First-principles data

compound; space group; functional; intensity reflection coefficient at 450 nm [%]; intensity reflection coefficient at 550 nm [%]; intensity reflection coefficient at 633 nm [%]; intensity reflection coefficient at 650 nm [%]
CHf₄O; I4₁md; r²SCAN; 40; 42; 44; 45